Computed values

a Σ3(112) grain boundary in Rh with S in hole 1 and Cl in hole 3 | r2SCAN (VASP, on a learned potential's structure, cutoff ev: 450, mesh ang: 32, semicore: True) | E_seg per defect -1.28 eV | specific grain-boundary energy -1.34 J/m2
a Σ9(221) grain boundary in Mo with its roomy atom taken out | r2SCAN | E_seg per defect -0.546 eV | specific grain-boundary energy 3.608 J/m2 | grain boundary excess volume 0.847 Å
Σ13(320) boundary in rhodium decorated with boron at interstitial void 1 | r2SCAN | E_seg per defect -1.21 eV | specific grain-boundary energy 0.82 J/m2 | grain boundary excess volume 0.426 Å
Σ17(334) Mo GB with S_Mo at the loose site and C_Mo at the tight site | r2SCAN | E_seg per defect -1.56 eV | specific grain-boundary energy 0.308 J/m2 | grain boundary excess volume 0.969 Å | RA product 1.171 fΩ m²
Mo Σ5(310) GB with interstitial S (site 3) in a 2× supercell | r2SCAN | E_seg per defect -2.85 eV | specific grain-boundary energy 0.39 J/m2 | grain boundary excess volume 0.561 Å | RA product 0.896 fΩ m²
Rh Σ11(113) grain boundary with P at interstitial site 1 | r2SCAN | E_seg per defect -0.96 eV | specific grain-boundary energy -0.78 J/m2 | grain boundary excess volume 0.917 Å | RA product 0.506 fΩ m²
(10-11) grain boundary in Ru with S substituted at the small-volume site | LDA (Quantum ESPRESSO, on a learned potential's structure, grain ang: 13.5, mesh ang: 42, relaxed ang: 9) | E_seg per defect -1.37 eV
Σ = 5 (310) boundary in copper containing carbon in interstitial void 1 | r2SCAN (VASP, on a learned potential's structure, cutoff ev: 450, mesh ang: 32) | E_seg per defect -0.6 eV | specific grain-boundary energy 0.49 J/m2
a Σ19(331) grain boundary in Ir with P in hole 1 | r2SCAN (VASP, on a learned potential's structure, cutoff ev: 450, mesh ang: 32) | E_seg per defect -2.35 eV | specific grain-boundary energy -0.89 J/m2
a Σ5(210) grain boundary in Cu with S in hole 1 and S for its roomy atom | PET-MAD (a learned potential) | E_seg per defect -1.00 eV | grain boundary excess volume 2.79 Å
Σ5(210) Cu grain boundary with C at interstitial site 2 and S at the loose substitutional site | r2SCAN | E_seg per defect -0.38 eV | specific grain-boundary energy 0.16 J/m2 | grain boundary excess volume 2.06 Å | RA product 0.865 fΩ m²
(11-22) grain boundary in ruthenium with oxygen occupying interstitial position 1 | PET-MAD (a learned potential) | E_seg per defect -0.51 eV | grain boundary excess volume 0.309 Å
Σ5(310) grain boundary in Mo with C at interstitial site 1, O at interstitial site 2 and substitutional C at the tight site | HSE06 (our DFT code, on a learned potential's structure, mesh ang: 32) | E_seg per defect -2.06 eV
Σ9(221) Rh GB + F_Rh (loose site) | r2SCAN | E_seg per defect -2.13 eV | specific grain-boundary energy -0.4 J/m2 | grain boundary excess volume 0.757 Å
Σ7(123) grain boundary in Ir with P at interstitial site 2 and C at interstitial site 3 | r2SCAN | E_seg per defect -1.41 eV | specific grain-boundary energy -0.11 J/m2 | grain boundary excess volume 1.19 Å | RA product 1.033 fΩ m²
Ru (10-13) GB with C_i (site 1) + S_Ru (loose site) | r2SCAN (our DFT code, on a learned potential's structure, mesh ang: 32) | E_seg per defect -1.12 eV | specific grain-boundary energy -0.79 J/m2
Σ17(530) GB in Mo with O occupying interstitial position 3 | r2SCAN | E_seg per defect -2.28 eV | specific grain-boundary energy 0.81 J/m2 | grain boundary excess volume 0.436 Å | RA product 1.004 fΩ m²
ruthenium (10-11) grain boundary containing interstitial carbon (site 1) and interstitial oxygen (site 3) | r2SCAN | E_seg per defect -0.87 eV | specific grain-boundary energy -1.54 J/m2 | grain boundary excess volume 1.25 Å | RA product 1.209 fΩ m²
(10-12) grain boundary in ruthenium with carbon occupying interstitial position 1 | LDA (Quantum ESPRESSO, on a learned potential's structure) | E_seg per defect -0.14 eV | specific grain-boundary energy 0.96 J/m2
Σ7(123) rhodium bicrystal interface with oxygen incorporated interstitially at site 2 | r2SCAN | E_seg per defect -0.94 eV | specific grain-boundary energy 0.81 J/m2 | grain boundary excess volume 0.552 Å | RA product 0.481 fΩ m²
Rh Σ11(113) grain boundary with C at interstitial site 1 | r2SCAN (our DFT code, on a learned potential's structure, mesh ang: 32) | E_seg per defect -0.0400 eV
a Σ17(223) grain boundary in Co with N in hole 1 | r2SCAN | E_seg per defect -0.6 eV | specific grain-boundary energy 0.72 J/m2 | grain boundary excess volume 0.211 Å | RA product 0.928 fΩ m²
Σ = 5 (100) twist boundary in tungsten with carbon occupying interstice 2 | r2SCAN | E_seg per defect -3.80 eV | specific grain-boundary energy 1.84 J/m2 | grain boundary excess volume 0.335 Å
Σ = 5 (100) twist boundary in cobalt with fluorine occupying interstice 3, nitrogen replacing the host atom at the most open site and boron replacing that at the most compressed site | r2SCAN+rVV10 (our DFT code, mesh ang: 32) | E_seg per defect -1.31 eV